Computed values

| compound | system | method | remark | oxygen-17 quadrupolar coupling C_Q [MHz] |
|---|---|---|---|---|
| amorphous InGaZnO4 (cooled at 270 K/ps) | O atom (bonded to 3 In at 2.05 to 2.10 Å), defect-free, quenched sample 1 | LAK on r2SCAN geometries | such values missed their lab check; a learned potential made the glass | 3.74 |